r²SCAN+SOC run on Ba-Au-In compound BaAu2In2 [I4/mmm, tetragonal] finished: DOS within ~0.2 eV of EF = 0.567 states/eV per atom
LDA run on Mn2InB2 (manganese indium boride) [Cmmm, orthorhombic] finished: DOS within ~0.2 eV of EF = 0.717 states/eV per atom
MS2 run on V-Os compound V2Os [P-3m1, trigonal] finished: DOS within ~0.2 eV of EF = 0.535 states/eV per atom
BEEF-vdW run on Ir-Cu-Al compound IrCuAl2 [Cmme, orthorhombic] finished: DOS within ~0.2 eV of EF = 0.083 states/eV per atom
HSE06 run on Ta-Hf-Mo-Rh compound TaHfMoRh [P4mm, tetragonal], with the lattice vectors of TaNbMoRh finished: DOS within ~0.2 eV of EF = 0.347 states/eV per atom
rev-vdW-DF2 run on LuTaGe4 (lutetium tantalum germanide) [Amm2, orthorhombic] finished: DOS within ~0.2 eV of EF = 0.289 states/eV per atom
MS0 run on TiVCo2Bi2 [P-4m2], on the lattice of TiVCo2Sb2 finished: DOS within ~0.2 eV of EF = 0.526 states/eV per atom, spin polarization near EF = 95.32 %, maximum atom-resolved spin moment = 1.492 Bohr magnetons
r²SCAN+rVV10 run on Ni-Pt compound NiPt3 [Pmmm, orthorhombic], with the lattice vectors of NiCu3 finished: DOS within ~0.2 eV of EF = 1.277 states/eV per atom
PBEsol run on tetrapalladium sulfide (Pd4S) [P-421c, tetragonal] finished: DOS within ~0.2 eV of EF = 0.510 states/eV per atom
r²SCAN-L run on Ti2W7 [P-3m1] finished: DOS within ~0.2 eV of EF = 0.773 states/eV per atom
HISS+SOC run on Pd-Zn-Al compound Pd4Zn3Al [I4/mmm, tetragonal] finished: DOS within ~0.2 eV of EF = 0.261 states/eV per atom
r2SCAN run on ZrAl3-type Pd3In, (100) biaxial strain, ε = +1% (remark: doubtful: the average over energy may be far from the value at the Fermi level itself, and can even change the other way) finished: DOS within ~0.2 eV of EF = 0.320 states/eV per atom
LAK run on Ti-Ir-Ni-Zn compound TiIrNiZn [I-4m2, tetragonal] finished: DOS within ~0.2 eV of EF = 0.345 states/eV per atom, average Fermi velocity = 5.584 10⁵ m/s
HSE06 run on MgCu2SnTe4 (magnesium copper tin telluride) [P-42m, tetragonal] finished: DOS within ~0.2 eV of EF = 0.060 states/eV per atom
rSCAN run on ScZr2MgN (scandium zirconium magnesium nitride) [P4/mmm, tetragonal], (001) biaxial strain, ε = +1.6% finished: DOS within ~0.2 eV of EF = 0.462 states/eV per atom, energy relative to the unstrained structure = 7.696 meV/atom, average in-plane normal stress (+ tensile, − compressive) = 4.159 GPa
SCAN run on TiTa2N [P4/nmm] finished: DOS within ~0.2 eV of EF = 0.561 states/eV per atom
AM05 run on Mo-Pt-Au compound MoPt2Au [P4/mmm, tetragonal] finished: DOS within ~0.2 eV of EF = 0.645 states/eV per atom, average Fermi velocity = 4.802 10⁵ m/s
PBEsol run on Ni-In compound NiIn2 [I4/mcm, tetragonal] (remark: doubtful) finished: DOS within ~0.2 eV of EF = 0.441 states/eV per atom
MS2 run on Zr-Au-Li compound ZrAuLi2 [Pmm2, orthorhombic] finished: DOS within ~0.2 eV of EF = 0.599 states/eV per atom, average Fermi velocity = 3.832 10⁵ m/s
r2SCAN run on AlGa [P-6m2] finished: DOS within ~0.2 eV of EF = 0.393 states/eV per atom, Drude plasma energy ħω_p averaged over directions = 13.37 eV, bare in-plane plasma frequency ωp,ab = 12.80 eV, c-axis unscreened plasma energy = 14.46 eV, product of resistivity and electron mean free path, averaged over directions = 4.871 10⁻¹⁶ Ω m², basal-plane ρλ = 5.310 10⁻¹⁶ Ω m²
r²SCAN+SOC run on MnCuN [P4/nmm], at 12 GPa finished: DOS within ~0.2 eV of EF = 0.366 states/eV per atom, maximum atom-resolved spin moment = 3.270 Bohr magnetons, magnitude of the largest atomic orbital magnetic moment = 0.011 Bohr magnetons
LDA run on tin monophosphide (SnP) [I4mm, tetragonal] finished: DOS within ~0.2 eV of EF = 0.242 states/eV per atom, average Fermi velocity = 13.84 10⁵ m/s
BEEF-vdW run on Ta-Nb-Pt compound Ta2Nb2Pt [Cm, monoclinic] finished: DOS within ~0.2 eV of EF = 0.843 states/eV per atom
SOGGA run on B5N4Sb [I-4m2, tetragonal] finished: DOS within ~0.2 eV of EF = 0.119 states/eV per atom